{"formula": "4H-carborundum", "sg": "P63mc, no. 186", "case": "defect pair of substitutional Cl on the C site and substitutional As on the Si site, lowest-energy structure taken separately for each charge", "xc": "DFT-r2SCAN", "remark": "its two charges lie on unlike sites or axes; not checked against measurements", "transition level above valence band (+2/+1) [eV]": 1.79, "pressure coefficient of the transition level's height above the valence band (+2/+1) [meV/GPa]": 6, "pressure coefficient of the transition level's depth below the conduction band (+2/+1) [meV/GPa]": -3}
{"formula": "α-cristobalite SiO2(101) with 4.9 single silanols per nm²", "case": "band of the wag of CH2 bonded to two C (mixed with the bend of CH bonded to two C and Ir; C-C stretch of CH2 bonded to two C; the higher in wavenumber of 2 such; one mode per cell) at the reacting site after the step O-H* + Ir(MeCp)(chd) → O-Ir(chd)* + MeCpH (chd = 1,3-cyclohexadiene), 1.6 nm² cell", "xc": "r2SCAN+rVV10", "remark": "not checked against measurements; the product may have lower forms", "infrared intensity (per cell, field normal to the surface) [km/mol]": 0.6}
{"formula": "Ge(111):Br with one Br per top Ge", "case": "etch step (*Ge)3GeBr + H2O(g) + H2O(g) → (*Ge)3Ge(OH) + HBr(g) + H2O(g) (H2O replacing Br, with a second H2O as the proton's relay), 1.25 nm² supercell", "xc": "transition-state theory on r2SCAN+rVV10", "remark": "this method missed its lab check on barriers; a higher saddle may lie on the way", "log10 of the rate constant of crossing the barrier in s⁻¹ (from the adsorbed state, 25 °C)": -11.1, "log10 of the rate constant of crossing the barrier in s⁻¹ (from the adsorbed state, 250 °C)": -2.9, "log10 of the rate constant of crossing the barrier in s⁻¹ (from the adsorbed state, 600 °C)": 1.4}
{"formula": "bare α-Al2O3 (0001) substrate", "case": "intact adsorbed Al(NMe2)3, surface coverage 0.73 nm⁻²", "xc": "r2SCAN on r2SCAN+rVV10 geometries", "remark": "partly dissociated, with a bond stretched by over 18%", "shift of the vacuum level by the adsorbate (relative to the adsorbate-free surface) [eV]": -0.63}
{"formula": "adsorbate-free Co(0001)", "case": "surface Co atom (bonded to 9 Co, and to Cl of the adsorbate; level with the adsorbate-free surface's top heavy atom; one of 8 alike) beside reacted WCl6 (split into Cl4W (on Co) and 2 × Cl (on Co)), surface coverage 1.19 nm⁻²", "xc": "PBEsol ΔSCF on r2SCAN+rVV10 geometries", "remark": "its lab check passed, but had no case like this; other products may be lower; about the mean of a spin-split line", "core-level Co 2p3/2 binding-energy shift (relative to the substrate's own line) [eV]": -0.25}
{"formula": "TaN–monoclinic HfO2–TaN junction with all three layers (001)-oriented", "case": "Hf atom (bonded to 4 O at 2.01 to 2.10 Å, 1 H at 2.29 Å and 1 N at 2.43 Å; bonded to the added H; 2.5 Å into the monoclinic HfO2(001) from the electrode's outer plane) at interstitial H (1.8 Å into the monoclinic HfO2(001) from the electrode's outer plane) in a stack", "xc": "LAK ΔSCF on r2SCAN geometries", "remark": "atoms' shifts narrowly missed their lab check; one small model of the interface; the stack has a lower, rebuilt form; without the defect, a final state screened by an electron from the metal, up to 1 eV under the poorly screened one; a final state screened by an electron from the metal, up to 1 eV under the poorly screened one; the frozen core made Hf's shifts 21% too large in test molecules", "core-level Hf 4f binding-energy shift (relative to the same atom without the defect) [eV]": 0.50}
{"formula": "B4 zinc monoxide", "case": "substitutional Ni on the Zn site, net spin moment: 3 μB for charge +1, 2 μB for charge 0", "xc": "DFT-r2SCAN", "remark": "the carrier changes its orbital on the way; from an extrapolated curve; such barriers missed their lab check, and real ones can be far lower", "classical capture barrier from the configuration-coordinate curves (electron capture at charge +1) [eV]": 0.00}
{"formula": "F on O's site in amorphous In-Ga-Zn oxide (In:Ga:Zn = 2:1:1)", "case": "at an O site originally bonded to Zn at 1.91 Å, Zn at 1.95 Å, In at 2.18 Å, In at 2.28 Å", "xc": "DFT-r2SCAN", "remark": "a learned potential made the glass; not checked against measurements; one site in one model", "Fermi level, counted upwards from the conduction band minimum, at which the ion takes two electrons and parts into a neutral O vacancy and a distant ion (charge +1) [eV]": 0.93}
{"formula": "the reaction Ru(CH2CHCHCH2)(PhEt)* → Ru(PhEt)* + CH2CHCHCH2* on Ru(10-15) precovered with 1.2 PhEt per nm²", "case": "1.69 nm² cell, PhEt: ethylbenzene", "xc": "harmonic transition-state theory on rev-vdW-DF2", "remark": "this method missed its lab check on clean surfaces' barriers; the barrier may be too high, as the path starts above the reactants' lowest state; the saddle has no imaginary mode on a rigid slab; may be too fast, as any rise to the separated fragments isn't counted", "log10 of the reaction probability per collision from the gas (300 °C, if the layer doesn't block it)": 0.0}
{"formula": "amorphous Ga2O3", "case": "O atom (neighbours Ga at 1.81 Å (which has 4 O), Ga at 1.92 Å (5 O), Ga at 2.09 Å (4 O); 2.53 Å from the defect) at an O vacancy with one H 3.0 Å away (charge -1; as H on metal; the missing O was bonded to 3 Ga; the metals nearest to the vacant site are Ga at 1.0 Å, Ga at 1.8 Å, Ga at 2.5 Å, Ga at 3.0 Å and Ga at 3.2 Å)", "xc": "LAK ΔSCF on r2SCAN geometries", "remark": "not checked against measurements; a learned potential made the glass; metals trap two of the electrons; includes a lasting rearrangement of the glass; without the cell's charged background, about 0.2 eV higher per unit of positive charge", "core-level O 1s binding-energy shift (relative to its element's mean in the defect-free film) [eV]": -1.17}
{"formula": "zirconium(IV) carbide (ZrC)", "sg": "Fm-3m, no. 225", "case": "interstitial Nb diffusion", "xc": "DFT-r2SCAN", "remark": "not checked against measurements", "migration barrier (in all three dimensions) [eV]": 1.64, "solution energy at the highest saddle (against bulk Nb) [eV]": 9.81}
{"formula": "InF3(01-12)", "case": "reaction In(acnac)3* → In vacancy + In(acnac)3(g) (acnac = 4-iminopent-2-en-2-olate) at a top In atom (originally bonded to 6 F), 1.17 nm² supercell", "xc": "RPBE//r2SCAN+rVV10", "remark": "not checked against measurements; a state may be metastable; crowded by its periodic images", "desorption energy of the etch product [eV]": -0.37}
{"formula": "heavily arsenic-doped ZnTe (F-43m, 1.1×10²¹ dopant atoms/cm³ on 6.25% of the tellurium sites)", "case": "neutral dopants in a periodic supercell, lattice constants fixed at the undoped r2SCAN+rVV10 values, without SOC", "xc": "HSE06 on r2SCAN geometries", "remark": "this method missed its lab check", "calculated change in the band gap (undoped host with as many holes in jellium) [eV]": -0.010, "rise of the absorption edge (undoped host with as many holes in jellium) [eV]": 0.460, "optical effective mass (undoped host with as many holes in jellium) [m_e]": 0.533, "unscreened plasma energy (undoped host with as many holes in jellium) [eV]": 1.70}
{"formula": "Si(100)-(2×1), with one Br on each dimer atom", "case": "one impact of a neutral 25 eV Kr atom, incident along the normal, aimed at a point 0.1 Å from the highest Si atom, on a line that passes 0.77 Å from Br 2.1 Å above the top and 0.10 Å from Si at the top, slab at 0 K, depths below the host's highest atom, negative above it", "xc": "r2SCAN molecular dynamics", "remark": "one trajectory, not a mean", "kinetic energy of the slab (at 59.9 fs) [eV]": 17.57, "kinetic energy of the slab (at 90.3 fs) [eV]": 17.39, "kinetic energy of the slab (at 215 fs) [eV]": 6.64, "kinetic energy of the slab (at 340.5 fs) [eV]": 8.13, "kinetic energy of the slab (at 424.5 fs) [eV]": 6.77, "kinetic energy of the slab (at 550.5 fs) [eV]": 5.99}
{"formula": "an extra Au atom in amorphous HfSiO4", "case": "mean over cells' lowest sites", "xc": "HSE06 on r2SCAN geometries", "remark": "not checked against measurements; a learned potential made the glass", "transition level above valence band (+3/+2) [eV]": 0.86, "transition level above valence band (+2/+1) [eV]": 1.18, "transition level above valence band (+1/-1) [eV]": 3.53}
{"formula": "t-phase HfO2 (space group P42/nmc) with 3.12 cation% Sc and 3.12 cation% V", "case": "fully relaxed, single Hf30ScVO64 SQS", "xc": "r2SCAN+rVV10", "effective coordination number of O": 3.2, "mean bond length of O [Å]": 2.106}